Calculated properties

AlN, C$_\text{N}$–S$_\text{N}$ complex, charge +1, spin 1/2, about Cs symmetry, nucleus: Al with 2 N at 1.84 Å, 1 C at 1.94 Å and 1 S at 2.30 Å, 1.94 Å from the atom with the most spin
functional: HSE06
²⁷Al C$_Q$: 18.8 MHz
EFG asymmetry (V$_{xx}$ − V$_{yy}$)/V$_{zz}$: 0.16
Voronoi spin population of the atom: 0.038 electrons
site-projected net spin of s character (PAW sphere): 0.005 electrons
p contribution to the site's PAW-sphere spin magnetisation: 0.016 electrons
atomic d spin population ρ$_d$ (PAW sphere): 0.009 electrons

alpha-Al$_2$O$_3$ (space group R$\bar{3}$c), Zn$_\text{Al}$–H$_\text{i}$ complex, charge -1, spin 1/2, about C3 symmetry, nucleus: Al with 6 O at 1.85 to 1.98 Å, 3.68 Å from the atom with the most spin, mean of 3 alike
functional: DD-PBE0 on HSE06 geometries
remark: this charge is never the stable one
²⁷Al C$_Q$: 2.10 MHz
Voronoi spin population of the atom: 0.002 electrons